Computed values

Calculations on oxygen vacancy with incorporated sulfur near the interface between amorphous HfO<sub>2</sub> and the amorphous InGaZn<sub>4</sub>O<sub>7</sub> beneath it (in the amorphous InGaZn<sub>4</sub>O<sub>7</sub>, 0.6 Å away from interface 1) with r2SCAN (remark: one site in one model; shallow levels aren't counted; includes a wider rearrangement of the stack) yield an equilibrium charge state for E<sub>F</sub> = E<sub>VBM</sub> of a-InGaZn<sub>4</sub>O<sub>7</sub> of 2 e and a charge state of lowest formation energy at the conduction band minimum of amorphous InGaZn<sub>4</sub>O<sub>7</sub> of 0.00 e.
With HSE06, we obtain for substitutional zinc (Zn_Al) near the interface in an amorphous Al<sub>2</sub>O<sub>3</sub>-on-InGaZn<sub>4</sub>O<sub>7</sub> stack, both layers amorphous (at a depth of 0.9 Å in amorphous Al<sub>2</sub>O<sub>3</sub> from interface 1, 4-fold coordinated by O) (remark: one site in one model; shallow levels aren't counted) an equilibrium charge state for E<sub>F</sub> = E<sub>VBM</sub> of a-InGaZn<sub>4</sub>O<sub>7</sub> of 0.00 e and a charge state of lowest formation energy at the conduction band minimum of amorphous InGaZn<sub>4</sub>O<sub>7</sub> of -1 e.